Q: What does DFT-r2SCAN give for the MnP-type platinum monogermanide (101) surface?
A: The surface formation energy is 1.16 J m⁻².